Simulation summary

| compound | space group | system | method | result |
|---|---|---|---|---|
| KBr2 | C2/m | (100) biaxial strain, ε = +4.5% | DFT (PBEsol) | longest distance from K to its first shell of neighbours 3.426 Å; strain normal to the (100) plane -7.011 % |
| K3H2F | Immm | - | r2SCAN meta-GGA | longest distance from K to its first shell of neighbours 2.834 Å |